Calculated properties

r2SCAN meta-GGA predicts that MgIn(BO3)2 (R-3) has a magnetic moment per atom of 0.10 μB/atom.
r2SCAN meta-GGA gives B2H10LiN2Na (P-1) an electron effective mass m* of 1.60 m_0.
r2SCAN meta-GGA gives Ca8Rh3Pd2 (Cmmm) a real part of the dielectric function at 633 nm of -6.3 and an imaginary part of the dielectric function at 633 nm of 13.
HSE06 hybrid DFT gives FeGeMoO6 (P4_2nm) a calculated VBM–CBM gap of 2.22 eV.
r2SCAN meta-GGA gives Y3Ga2Al7 (Cmmm) a single-crystal elastic constant C44 of 64.3 GPa, a single-crystal elastic constant C55 of 68.0 GPa and a single-crystal elastic constant C66 of 61.1 GPa.
r2SCAN meta-GGA gives FeH6Pa (R-3m) a Pa-site μ_spin magnitude (incl. SOC) of 0.71 Bohr magnetons.
r²SCAN+rVV10 gives Gd2CoSiI2 (P3m1) a band center ε_3p − EF of occupied Si states of -2.56 eV, a n(I 5p) per atom summed over filled states of 5.2 and a band center ε_5p − EF of occupied I states of -3.36 eV.
r²SCAN+U gives Mn3Nb2O9Zn (P3c1) a distance to the convex hull of 11 meV/atom and a crystal density of 5.37 g/cc.
r2SCAN meta-GGA gives Ba4Sr3 (I4/mmm) a first-neighbor distance r(Ba–Sr) of 4.32 angstrom.
r²SCAN+U+rVV10 gives RbCu2HgCl6 (P-1) a main component Vzz of the EFG tensor at Rb of -1.88 ×10²¹ V/m², an electric field gradient asymmetry η at the rubidium nucleus of 0.57, a magnitude of CQ(Rb) of 6.07 MHz and a highest-frequency Rb NQR line of 3.19 MHz.
r2SCAN meta-GGA predicts that Ag3AlZn6 (P2_1/m) has a plasma frequency ωp of 6.59 eV, a √⟨v_F²⟩ of 10.4 ×10⁵ m/s, an electrical resistivity times electron MFP of 12.4 ×10⁻¹⁶ Ω m², a smallest intraband plasma frequency of 6.46 eV, a max. plasma freq. of 6.75 eV and a resistivity–mean free path product along the best axis of 12.2 ×10⁻¹⁶ Ω m².
r2SCAN meta-GGA gives Na5MoO4N (Cmcm) a G of 35.5 GPa, a Young modulus of 89.7 GPa, a Poisson ratio of 0.27, a crystal density of 3.20 g/cc, an inverse volume compressibility of 63.9 GPa and a universal elastic anisotropy index of 0.37.
In the lab, AuV3 (A15, Pm-3n) shows a band gap of 0 eV (a metal, no gap). r2SCAN meta-GGA gives AuV3 (Cmmm) a calculated VBM–CBM gap of 0.00 eV.
r2SCAN meta-GGA gives AsCl2F6Rb3 (C2/m) a mean Bader effective charge QB of Rb of 0.89 e, a mean Bader effective charge QB of As of 3.26 e, a mean Bader effective charge QB of Cl of -0.85 e and a mean Bader effective charge QB of F of -0.71 e.
r2SCAN meta-GGA predicts that MgCu4Sb2 (P42/mnm) has a shortest Cu–Cu bond length of 2.43 angstrom, a first-neighbor distance r(Cu–Sb) of 2.65 angstrom and a first-neighbor distance r(Mg–Cu) of 2.71 angstrom.
r2SCAN meta-GGA predicts that Ru4SiV3 (R-3m) has a bulk elastic modulus of 266 GPa.